Relaxed structures from a DFT study of N on O's site near the interface of SiO2 on the polar faces of Al0.25Ga0.75N

They can include metastable forms and reference structures, such as a clean host or a free molecule. Learned potentials proposed many of the starting structures, and made any amorphous part.

A periodic cell (Al40Ga118H12N151O145Si66, charge +1), relaxed in HSE06:
532
Lattice="11.0371 11.4701 0 -11.9201 11.4701 0 0.8757 -0.6175 24.9292" pbc="T T T"
N -3.503 18.671 0.435
N -2.998 7.166 0.522
N 2.301 8.812 0.544
N 1.845 20.296 0.453
N 5.364 7.964 0.596
N -6.87 11.048 0.597
N 4.593 11.036 0.59
N -2.094 4.141 0.692
N 3.263 5.677 0.745
N 0.142 6.436 0.705
N -6.067 7.921 0.697
N -2.538 15.638 0.67
N -5.706 16.36 0.736
N 2.838 17.176 0.728
N -0.303 17.908 0.7
N 7.749 10.307 0.833
N 1.42 11.844 0.847
N 0.579 14.85 0.841
N 5.784 16.352 0.761
N -1.19 21.022 0.832
N -1.133 1.107 0.923
N 1.009 3.372 0.864
N -0.732 9.551 0.852
N -3.712 10.319 0.863
N -10.06 11.868 0.873
N -1.564 12.608 0.922
N -4.713 13.372 0.872
N 6.76 13.358 0.873
N -7.807 14.147 0.967
N 3.668 14.147 0.959
Ga -7.398 9.285 1.225
Ga -3.916 16.88 1.235
Ga -1.654 19.173 1.21
Ga -0.345 4.684 1.346
Ga -3.464 5.394 1.27
Ga 1.892 6.991 1.311
Ga -1.204 7.701 1.251
Ga -4.275 8.507 1.322
Ga 7.179 8.507 1.294
Ga 4.067 9.293 1.28
Al 1.028 10.047 1.327
Ga -8.194 12.297 1.321
Ga 3.263 12.311 1.323
Ga -0.781 16.159 1.335
Ga 1.462 18.494 1.27
Al 0.592 21.52 1.282
Al 4.988 6.157 1.364
Al 9.46 10.836 1.43
Al -2.006 10.854 1.432
Ga -5.145 11.55 1.361
Ga 6.33 11.55 1.365
Al 0.14 13.109 1.444
Ga 8.553 13.848 1.407
Ga -2.924 13.866 1.399
Ga 2.328 15.436 1.431
Al 4.563 17.636 1.387
Al 0.566 1.633 1.46
Ga 2.759 3.934 1.46
Ga -6.033 14.631 1.506
Ga 5.445 14.631 1.51
N -1.217 7.713 3.222
N 7.126 8.475 3.233
N -7.387 9.219 3.223
N 4.095 9.219 3.24
N 1.087 9.975 3.225
N -3.904 16.919 3.221
N -1.673 19.182 3.189
N 0.641 21.442 3.197
N 0.605 1.633 3.321
N -0.325 4.684 3.289
N -3.458 5.441 3.251
N 4.988 6.223 3.259
N 1.955 7 3.276
N -4.334 8.48 3.266
N -2.046 10.792 3.305
N 9.418 10.78 3.299
N -5.162 11.556 3.307
N 6.309 11.551 3.3
N -8.21 12.314 3.29
N 3.267 12.313 3.286
N 0.177 13.106 3.308
N -2.961 13.875 3.34
N 8.515 13.866 3.347
N -0.766 16.153 3.275
N 4.55 17.682 3.283
N 1.513 18.476 3.252
N 2.791 3.985 3.38
N -6.028 14.674 3.412
N 5.45 14.668 3.417
N 2.351 15.461 3.36
Ga -2.103 4.201 3.929
Al 3.247 5.737 3.92
Ga 0.143 6.471 3.893
Ga -2.982 7.216 3.901
Al -6.069 7.982 3.872
Al 5.407 7.978 3.881
Al 2.364 8.747 3.902
Ga -0.719 9.496 3.873
Ga -3.832 10.272 3.916
Ga 7.638 10.264 3.911
Ga -6.919 11.011 3.923
Ga 4.556 11.02 3.936
Ga -9.988 11.787 3.876
Ga 1.49 11.794 3.89
Ga -1.609 12.592 3.919
Ga 9.862 12.581 3.924
Ga 0.574 14.9 3.941
Ga -2.545 15.678 3.915
Al -5.616 16.443 3.913
Al 5.863 16.44 3.928
Al 2.805 17.214 3.911
Ga -0.295 17.946 3.864
Ga -3.428 18.686 3.881
Al 1.927 20.221 3.881
Ga -1.158 20.96 3.851
Ga 1.008 3.425 3.953
Ga -4.723 13.341 3.967
Ga 6.753 13.34 3.971
Ga -7.811 14.112 3.955
Ga 3.664 14.121 3.95
N 3.225 5.75 5.816
N -2.968 7.241 5.849
N -6.075 8.021 5.78
N 5.401 8.019 5.781
N 2.393 8.732 5.817
N -0.717 9.508 5.814
N -9.994 11.803 5.82
N 1.485 11.805 5.828
N -5.609 16.442 5.807
N 5.871 16.438 5.819
N 2.78 17.221 5.81
N -0.269 17.919 5.836
N -3.415 18.714 5.829
N 1.951 20.204 5.805
N -1.161 20.976 5.797
N 0.982 3.439 5.879
N -2.049 4.209 5.871
N 0.175 6.447 5.858
N -3.867 10.306 5.869
N 7.605 10.301 5.861
N -6.892 11.002 5.884
N 4.583 11.003 5.889
N -1.613 12.581 5.852
N 9.862 12.576 5.854
N -4.74 13.308 5.898
N 6.736 13.303 5.901
N -7.816 14.113 5.888
N 3.66 14.113 5.885
N 0.543 14.911 5.869
N -2.492 15.684 5.859
Al 1.919 6.975 6.43
Al -7.347 9.248 6.45
Ga -2.061 10.781 6.444
Ga 9.415 10.775 6.433
Ga -2.95 13.866 6.45
Al -0.749 16.164 6.442
Al 1.475 18.448 6.416
Ga -1.632 19.206 6.443
Ga 0.601 21.493 6.444
Ga 0.601 1.616 6.463
Ga 2.771 3.951 6.458
Al -0.308 4.69 6.457
Ga -3.411 5.459 6.518
Ga 5.001 6.24 6.511
Ga -1.19 7.739 6.462
Ga -4.316 8.505 6.497
Ga 7.163 8.501 6.495
Al 4.13 9.247 6.458
Ga 1.042 10.024 6.456
Al -5.165 11.554 6.481
Al 6.312 11.553 6.482
Ga -8.231 12.304 6.477
Ga 3.245 12.31 6.485
Ga 0.159 13.092 6.465
Ga 8.528 13.863 6.454
Ga -6.033 14.654 6.487
Ga 5.443 14.654 6.491
Ga 2.328 15.427 6.455
Ga -3.853 16.931 6.507
Ga 4.558 17.714 6.505
N -0.303 4.665 8.337
N 1.927 6.958 8.329
N -0.744 16.135 8.324
N 1.483 18.428 8.318
N 0.637 1.577 8.402
N 2.806 3.915 8.392
N -1.212 7.767 8.403
N -7.309 9.226 8.363
N 4.168 9.225 8.367
N 1.057 10.083 8.418
N -2.05 10.768 8.376
N 9.422 10.767 8.364
N -5.167 11.577 8.374
N 6.309 11.574 8.373
N -8.255 12.351 8.43
N 3.223 12.353 8.438
N 0.196 13.048 8.403
N -2.952 13.854 8.366
N 8.527 13.854 8.369
N -6.062 14.695 8.438
N 5.416 14.695 8.442
N 2.365 15.388 8.39
N -1.658 19.232 8.385
N 0.612 21.555 8.41
N -3.45 5.441 8.467
N 5.054 6.241 8.499
N -4.353 8.48 8.458
N 7.124 8.478 8.454
N -3.893 16.91 8.456
N 4.612 17.713 8.497
Ga 0.111 6.462 8.935
Ga 2.375 8.755 8.927
Al -7.807 14.143 8.943
Al 3.671 14.148 8.946
Ga -0.331 17.931 8.924
Ga 1.934 20.224 8.911
Ga 1.026 3.389 9.028
Ga -2.071 4.164 9.018
Ga 3.27 5.679 9.039
Ga -3.829 10.281 8.998
Ga 7.647 10.28 8.995
Ga -6.92 11.034 9.02
Ga 4.558 11.032 9.019
Al -9.977 11.837 9.014
Al 1.496 11.834 9.02
Ga -1.622 12.571 8.964
Ga 9.856 12.568 8.96
Ga -4.719 13.377 9.022
Ga 6.76 13.377 9.02
Ga 0.585 14.861 9.024
Ga -2.511 15.634 9.008
Ga 2.829 17.153 9.036
Ga -1.169 21 9.042
Ga -2.975 7.237 9.103
Ga -0.719 9.534 9.066
Al -5.602 16.415 9.136
Al 5.875 16.419 9.14
Ga -3.417 18.702 9.095
Al -6.061 8.005 9.154
Al 5.416 8.005 9.154
N -7.833 14.182 10.784
N 3.647 14.187 10.789
N -0.292 17.96 10.841
N -2.046 4.105 10.929
N 0.151 6.491 10.851
N 2.352 8.687 10.872
N -3.79 10.293 10.912
N 7.683 10.292 10.907
N -1.624 12.587 10.864
N 9.855 12.584 10.859
N -2.486 15.575 10.917
N 1.908 20.161 10.857
N 0.993 3.309 10.969
N 3.202 5.718 11.023
N -2.949 7.244 11.04
N -6.947 11.016 11.006
N 4.528 11.018 11.008
N 1.528 11.848 10.963
N -9.945 11.851 10.962
N -4.665 13.383 10.969
N 6.817 13.382 10.96
N 0.553 14.781 10.965
N 2.76 17.194 11.024
N -3.394 18.707 11.032
N -1.127 21.043 11.034
N -6.134 8.077 11.139
N 5.34 8.081 11.139
N -0.67 9.578 11.059
N -5.599 16.393 11.092
N 5.88 16.401 11.097
Al 1.869 6.946 11.191
Al 1.425 18.42 11.182
Ga -8.136 12.445 11.446
Ga 3.328 12.444 11.415
Al 0.543 1.544 11.529
Ga -0.279 4.674 11.511
Ga 1.149 10.047 11.525
Ga -2.054 10.837 11.539
Ga 9.419 10.836 11.53
Ga -5.129 11.583 11.52
Ga 6.347 11.588 11.518
Al 0.102 13.017 11.529
Al -2.897 13.84 11.543
Al 8.581 13.836 11.541
Ga -0.721 16.143 11.504
Ga 0.687 21.516 11.456
Ga -6.098 14.547 11.597
Ga 5.391 14.555 11.593
Ga 2.747 3.881 11.656
Ga -3.312 5.411 11.672
Ga -1.155 7.736 11.73
Ga -4.26 8.546 11.684
Ga 7.217 8.542 11.676
Al -7.532 9.328 11.68
Al 3.939 9.335 11.683
Ga 2.304 15.358 11.658
Ga -3.754 16.874 11.666
Ga -1.6 19.203 11.717
Ga 4.984 6.214 11.786
Ga 4.542 17.687 11.804
O 0.257 0.959 13.144
O -8.63 9.667 13.147
O 2.76 9.741 13.145
O -0.177 12.438 13.149
O -6.805 13.513 13.071
O 4.742 13.546 13.071
H 2.801 3.747 13.179
O -0.049 5.174 13.234
H -0.93 7.861 13.246
O -2.577 13.626 13.232
O 8.888 13.606 13.23
H 2.352 15.229 13.18
O -0.487 16.632 13.231
H -1.369 19.334 13.231
O -4.959 11.402 13.287
O 6.514 11.381 13.281
O -2.732 5.311 13.379
O -3.916 8.934 13.444
O 7.568 8.916 13.436
O -3.167 16.741 13.369
O 5.054 6.051 13.607
O 4.601 17.531 13.629
O 9.116 11.048 13.687
O -2.358 11.062 13.686
Si -1.587 12.576 13.93
Si 9.886 12.564 13.93
Si -3.936 10.427 14.026
Si 7.541 10.409 14.017
Si -1.34 5.264 14.18
Si -1.778 16.725 14.176
O 3.377 7.719 14.629
Si -8.346 9.273 14.732
Si 3.104 9.294 14.718
Si -6.643 13.781 14.676
Si 4.862 13.796 14.675
O -5.467 14.924 14.783
O 2.96 19.169 14.768
Si 4.22 6.369 14.945
O 6.019 14.945 14.852
O -6.996 10.077 15.019
O 4.472 10.084 14.964
Si 3.801 17.809 15.001
O -1.253 4.002 15.179
O 3.066 5.253 15.199
O -1.294 6.553 15.193
O 3.377 14.188 15.19
O -1.674 15.494 15.213
O 2.638 16.691 15.232
O -1.762 18.04 15.158
O -8.09 14.228 15.25
O -0.796 1.471 15.459
O -1.24 12.944 15.463
O 1.234 3.233 15.614
O -4.446 10.525 15.565
O 7.014 10.497 15.552
O -6.212 12.525 15.586
O 5.287 12.527 15.571
O 0.79 14.696 15.693
Si 2.739 3.797 15.825
O -9.517 9.551 15.821
Si 2.32 15.224 15.83
O 2.031 9.518 15.916
Si -5.986 10.963 15.901
Si 5.479 10.961 15.867
O -4.095 17.086 15.9
Si -0.327 2.963 15.96
O -3.612 5.596 15.965
Si -0.781 14.427 15.996
Si -4.725 15.573 16.07
Si 6.792 15.552 16.141
O 5.13 6.587 16.308
Si -2.413 6.678 16.333
Si -2.894 18.159 16.284
O -6.309 6.503 16.362
O 8.722 8.283 16.534
O -2.684 8.282 16.575
O -3.705 14.512 16.728
O -0.917 21.135 16.651
O -0.369 9.625 16.793
O 7.823 14.475 16.766
O -5.915 15.761 17.161
Si 0.609 20.863 17.16
Si 1.163 9.376 17.291
O 5.633 15.714 17.267
O 2.886 3.953 17.407
Si -1.85 9.385 17.433
Si 9.561 9.408 17.359
O -6.388 10.618 17.416
O 5.037 10.629 17.379
O 2.593 15.307 17.398
O -0.717 3.1 17.537
Si 5.673 5.796 17.645
O 8.702 10.759 17.64
O -1.229 14.521 17.564
Si -5.776 5.747 17.728
O -2.708 10.743 17.685
O -2.37 17.666 17.736
O -1.892 6.197 17.788
O 0.693 19.411 17.928
Si -2.253 2.988 18.078
O 1.311 7.952 18.105
Si -2.783 14.456 18.064
O -9.957 10.532 18.233
O 1.658 10.517 18.355
O 6.998 6.313 18.474
O -4.448 6.278 18.559
O 4.472 5.699 18.709
Si 3.229 4.661 18.789
Si 2.758 16.11 18.762
O 4.032 17.117 18.766
O -1.492 8.91 18.944
Si 5.099 11.073 18.923
O -3.018 13.087 18.86
O 8.665 13.082 18.888
Si -3.419 17.269 18.903
O -1.949 20.41 18.861
Si -2.928 5.777 18.961
Si -6.369 10.979 18.985
Si -3.287 11.515 19.009
Si 8.172 11.563 18.963
O 1.457 17.037 19.015
O -2.758 4.167 19.08
O -3.261 15.661 19.056
O 6.596 11.56 19.174
O -7.228 12.344 19.196
O 4.137 12.355 19.186
O 1.99 5.586 19.261
O -4.831 11.262 19.32
Si 0.989 18.556 19.298
Si 1.582 7.128 19.502
O 3.607 3.421 19.737
Si -10.129 11.12 19.741
O -6.925 9.689 19.819
O 4.755 9.72 19.801
O 3.001 14.909 19.801
O 2.23 1.2 19.881
Si 1.486 11.043 19.889
O 1.753 12.628 20.046
O 2.197 19.316 20.046
Si -8.202 13.321 20.058
Si 3.215 13.347 20.101
Si 10.054 9.875 20.189
O 11.303 10.888 20.195
O -2.422 6.458 20.33
O 2.816 7.876 20.272
Si -1.357 9.832 20.275
O 8.761 10.818 20.277
O -2.52 10.93 20.311
O -2.971 18.001 20.269
O -0.303 18.376 20.296
O 0.255 6.997 20.45
O 0.015 10.655 20.379
Si -8.138 9.122 20.737
Si 3.634 9.166 20.822
O -9.218 10.322 20.808
O 2.531 10.346 20.928
Si -1.705 18.636 21.049
Si -1.201 7.139 21.139
O -1.827 20.225 21.336
O -1.446 8.712 21.413
O -7.569 13.379 21.539
O 3.944 13.446 21.535
O -6.148 11.201 22.115
O 5.384 11.271 22.07
O -7.815 8.671 22.273
N 4.13 8.756 22.519
O -1.321 6.475 22.649
Si -6.686 12.612 22.619
Si 4.81 12.666 22.608
O -1.886 18.019 22.576
O 5.537 8.613 22.947
O 1.773 7.237 23.231
O -5.318 8.617 23.169
O 4.91 15.654 23.244
O 1.128 18.774 23.243
O 5.343 4.17 23.252
O -0.007 4.258 23.295
O 7.272 6.285 23.277
O -0.486 15.808 23.256
O -1.296 1.894 23.401
O -2.7 4.09 23.389
O 2.713 4.548 23.401
O -4.068 6.24 23.418
O -5.484 13.381 23.4
O -1.706 13.418 23.37
O 5.99 13.406 23.436
O -3.169 15.613 23.389
O 2.313 16.157 23.357
O 1.517 0.837 23.507
O 8.416 8.344 23.518
Ga -5.467 10.35 23.541
O 1.106 12.264 23.478
O 4.555 6.523 23.559
O -2.759 8.318 23.614
O 2.069 9.775 23.639
O 10.249 10.313 23.615
Ga 5.902 10.451 23.577
O 7.653 10.844 23.559
O -3.728 10.896 23.588
O 4.243 18.068 23.553
Si -3.079 18.235 23.634
Si 2.263 19.843 23.56
Ga 1.204 5.54 23.683
Si -2.516 6.738 23.714
Si 2.843 8.321 23.689
O -9.487 9.846 23.684
O -1.156 10.347 23.66
O 3.693 12.072 23.718
Ga -4.914 15.141 23.732
Ga 6.578 15.202 23.745
Ga 0.758 17.039 23.677
Si -1.277 3.443 23.804
Si 6.005 7.171 23.789
O -7.814 12.117 23.75
Si -1.727 14.962 23.784
Ga -0.225 0.553 23.877
Si 4.149 4.965 23.887
Si -5.322 7.221 23.851
Ga -0.651 12.067 23.869
Si 3.763 16.538 23.857
Si -2.628 9.848 24.025
Si 8.784 9.836 24.001
Si 2.281 11.342 24.01
Si -9.22 11.397 24.044
H 1.496 14.224 24.747
H -0.352 20.504 24.742
H 1.925 2.754 24.77
H 0.101 9.037 24.762
H -3.884 12.711 24.779
H 7.588 12.733 24.78
H -6.85 13.566 24.884
H 4.651 13.575 24.878
